First-principles data

* ordered MgSe0.5S0.5 (Pnma): EOM-CCSD average transition energy of the F-center absorption band at the EOM-CCSD level 3.34 eV, photon energy hν of the lowest F-centre band component (EOM-CCSD) 2.78 eV, F-centre absorption band splitting by equation-of-motion CCSD 1.08 eV
* ordered Ba0.75Sr0.25F2 (I4/mmm): EOM-CCSD average transition energy of the F-center absorption band at the EOM-CCSD level 2.75 eV, photon energy hν of the lowest F-centre band component (EOM-CCSD) 2.45 eV, F-centre absorption band splitting by equation-of-motion CCSD 0.58 eV
* F7KMg2Na2 (I4/mmm): EOM-CCSD average transition energy of the F-center absorption band at the EOM-CCSD level 3.99 eV, photon energy hν of the lowest F-centre band component (EOM-CCSD) 3.66 eV, F-centre absorption band splitting by equation-of-motion CCSD 0.99 eV